Within HSE06 on r²SCAN geometries, a Ga atom (bonded to 4 O; 3.59 Å from the defect) at an O vacancy (charge +2; the missing O was bonded to 1 In, 1 Ga and 2 Zn; nearest metals Zn at 2.2 Å, Zn at 2.4 Å, Ga at 2.5 Å, In at 2.6 Å and Ga at 3.5 Å) in non-crystalline InGaZnO4 (remark: such values missed their lab check; a learned potential made the glass) is found to have a C_Q(⁷¹Ga) of 17.1 MHz. Within RPBE//r²SCAN+rVV10, the etch step (*N)(*O)2Si(NH2) + HF(g) + H2O(g) → (*O)2SiF(NH2) + *NH + H2O(g) (HF breaking the Si-N back bond, with H2O as the proton's relay) on amorphous Si2N2O surface with 1.7 NH2/nm², 3.4 OH/nm² and 3.4 NH/nm² (at the Si atom initially bonded to two O (1.63, 1.64 Å) and two N (1.71, 1.72 Å), 1.72 Å bond cleaved, 1.18 nm² surface cell) (remark: not checked against measurements; its edge-sharing tetrahedra may be unusually reactive; one patch of a glass that a learned potential made; one site of one small amorphous model; the surface is metastable, as it has a lower form) is found to have a net energy change from isolated reactants to isolated products of -0.09 eV, a reaction energy before product desorption (relative to isolated reactants) of -0.30 eV and an E_des of the gaseous product of 0.21 eV. A defect pair of N replacing O and Al replacing La in A-type lanthanum sesquioxide (charge +2, spin 1/2, on the O site with 4 La at a mean 2.39 Å, about C1 symmetry, nucleus: La with 7 O at 2.33 to 2.82 Å and 1 N at 2.88 Å, 2.88 Å from the atom with the most spin) was studied in HSE06, where its atomic spin population (Voronoi partitioning) equals 0.007 electrons, its d-orbital spin population in the atom's PAW sphere equals 0.001 electrons and its f component of the site's PAW-sphere spin magnetisation equals 0.002 electrons. Within r²SCAN+rVV10, a shorted FeCAP made of (111)-oriented Pca21 HfO2 and Ru(0001) electrodes (6 cation planes thick, hcp Ru strained to fit the film, abrupt single-domain model, polarization counted from cubic fluorite, with 1/2 N added for each outermost cation at its top interface, polarized away from the top interface, planes counted from the interface that the polarization points away from) (remark: not checked against measurements) is found to have an average Bader charge of the cations in cation plane 1 of 2.62 e, an average Bader charge of the cations in cation plane 2 of 2.66 e, an average Bader charge of the cations in cation plane 3 of 2.66 e, an average Bader charge of the cations in cation plane 4 of 2.66 e, an average Bader charge of the cations in cation plane 5 of 2.66 e and an average Bader charge of the cations in cation plane 6 of 2.52 e. An O atom (bonded to 4 In at 2.08 to 2.21 Å) in amorphous In-Zn oxide (In:Zn = 5:1) (defect-free, quenched sample 7) was studied in LAK on r²SCAN geometries (remark: such values missed their lab check; a learned potential made the glass), where its ¹⁷O quadrupole coupling constant (C_Q) equals -1.42 MHz. Within r²SCAN on HSE06 geometries, a defect pair of Ga replacing Al and Cl replacing O in alpha-aluminum(III) oxide in R-3c, #167 (defect charge 0, electron spin 1/2, point symmetry ~C1) (remark: this charge is never the stable one) is found to have a total spin population on the Al atoms of 0.03 electrons, a total spin population on the Cl atoms of 0.05 electrons, a total spin population on the Ga atoms of 0.45 electrons and a total spin population on the O atoms of 0.48 electrons. Within r²SCAN + T-matrix and Boltzmann transport, Mn replacing Ga in β-gallium sesquioxide in C2/m, #12 (octahedral Ga site, charge state +1, 3 unpaired electrons, no free-carrier scattering, 1×10²⁰ cm⁻³, axes b < c < a) (remark: this method missed its lab check on dopants that give free carriers; the defect's scattering is probably a little low; leaves out scattering by the defect's spin or reorientation) is found to have a lattice contribution to the thermal conductivity parallel to a at 300 K of 13.8 W/m-K, a κ_L along b at 300 K of 22.0 W/m-K and a lattice contribution to the thermal conductivity normal to both the a and b axes at 300 K of 17.7 W/m-K. a bilayer of MoSiGeN4 (N-Si-N-Mo-N-Ge-N from the bottom) on WSi2N4 sliding from AbBcBbA BcCaCcB to AbBcBbA CaAbAaC stacking (registry given bottom first, anions in caps, strained to a shared lattice constant a) was studied in rev-vdW-DF2 (remark: not checked against measurements; this method probably binds layers somewhat too strongly), where its interlayer binding energy (in AbBcBbA BcCaCcB stacking) equals 23.20 meV/Å², its sliding barrier (out of AbBcBbA BcCaCcB stacking) equals 12.35 meV per unit cell, its sliding barrier per area (out of AbBcBbA BcCaCcB stacking) equals 1.661 meV/Å² and its sliding barrier (out of AbBcBbA CaAbAaC stacking) equals 12.25 meV per unit cell. interstitial H near the interface of Al2SiO5 on GaN(0001) (2.3 Å into the amorphous Al2SiO5 from interface 2, the N face, (000-1), of GaN against Al2SiO5, bonded to 2 O at charge +1, bonded to 1 Al at charge -1) was studied in HSE06 (remark: one site in one model; one charge is only metastable; the H stays a proton, with its electrons on the stack's own atoms; this method missed its lab check; includes rebonding), where its E_T,vert(0→+1) − E_V(GaN) equals 1.94 eV, its E_rel (q: 0 → +1, after the vertical transition) equals 2.35 eV and its mass-weighted displacement ΔQ between charge states +1 and 0 equals 8.6 amu^½ Å. Within r2SCAN, the P interstitial in bixbyite diindium trioxide in Ia-3, #206 (net charge +5 e) is found to have a distance between P and its nearest O neighbour of 1.53 Å, a d(P–O) for the 2nd closest O atom of 1.54 Å and a 3rd to 4th shortest P–O interatomic distance of 1.55 Å. Within HSE06, interstitial indium near the interface between amorphous HfO2 and the underlying amorphous InGaZn4O7 (amorphous HfO2 layer, 0.4 Å away from interface 1, bonded to 4 oxygen atom(s) when the charge is +3 and 3 when it is +1) (remark: one site in one model; one charge is only metastable; includes a wider rearrangement of the stack; the defect moves or rebonds away from this site; not converged with the cell's size; this method missed its lab check; includes rebonding) is found to have a vertical CTL (+1 → +2) referenced to the VBM of a-InGaZn4O7 of 1.08 eV, an E_rel (q: +1 → +2, after the vertical transition) of 1.44 eV and a mass-weighted displacement ΔQ between charge states +2 and +1 of 17.0 amu^½ Å. Within DD-r²SCAN, Fe replacing Ti in rutile (titanium(IV) oxide) (M_tot = 4 μ_B at q = +2, M_tot = 3 μ_B at q = +1) (remark: one charge is never the lowest (negative U); the spin is unsure; depends on the cell's size) is found to have a mass-weighted displacement ΔQ between charge states +2 and +1 of 2.36 amu^½ Å and a maximum atomic displacement between charge states +2 and +1 of 0.20 Å. Within ωB97M-V/SMD//B3LYP-D4, the first saddle point for aqueous H2O2 cleaving the Ga-O bond of GaF2(H2O)-OGa(OH)2(H2O) (cluster model for Ga2O3), with the O-O bond of H2O2 unbroken (3 further explicit waters, etchant at 1 mol/L, a path on which the metal first binds the new group; at this point: Ga-O forms and H transfer) is found to have a Wiberg bond order (WBO) of the gallium–oxygen bond to the leaving group of 0.39, an IAO net charge q(Ga) of the central atom of 1.33 e, a partial charge on the leaving oxygen from intrinsic atomic orbital analysis of -0.82 e and a bond order (Wiberg) of the nascent Ga–O bond of 0.30. Within r²SCAN+rVV10, the band of the rock of CH3 bonded to C (mixed with the C-C stretch of CH2 bonded to C and Si; wag of CH2 bonded to C and Si; the lower in wavenumber of 2 such; one mode per cell) at the reacting site before the step O-H* + O-Si(nPr)Cl2* → (O)2Si(nPr)Cl* + HCl (earlier: Si(nPr)Cl3 binds at O-H and loses Cl as HCl) on a-SiO2 surface at a coverage of 4.1 OH/nm² (1.5 nm² per periodic cell) (remark: such values missed their lab check in r2SCAN+rVV10; one small patch, and a learned potential made the glass) is found to have an ω_harm of 1074 1/cm. Pt replacing Si in 4H-carborundum (4H polytype, charge +1, spin 1/2, on the hexagonal site of Si, about Cs symmetry, nucleus: C with 4 Si at 1.87 to 1.89 Å, 4.77 Å from the atom with the most spin, mean of 2 alike) was studied in r²SCAN on HSE06 geometries, where its atomic spin population (Voronoi partitioning) equals 0.020 electrons. An O atom (bonded to 1 In and 3 Ga; 3.06 Å from the defect) at an O vacancy holding one H (charge +1; as H on metal; the missing O was bonded to 2 In and 1 Ga; nearest metals Ga at 1.7 Å, In at 2.1 Å, In at 2.3 Å, Ga at 3.4 Å and Ga at 3.5 Å) in amorphous oxide of In and Ga in the atomic ratio 1:2 was studied in r2SCAN (remark: such values missed their lab check; a learned potential made the glass), where its ¹⁷O quadrupole coupling constant (C_Q) equals 2.98 MHz and its asymmetry parameter of the nuclear quadrupole interaction equals 0.42.